Calculated properties

crystal, symmetry, system, functional, calculated smallest direct gap [eV]
C4H6O4, P21/c, -, MN12-SX, 5.607
rhombohedral Hg2Mg3SSe4, R3m, "+2.4% uniaxial deformation along [0001], cell otherwise fixed", r²SCAN+D3(BJ), 0.476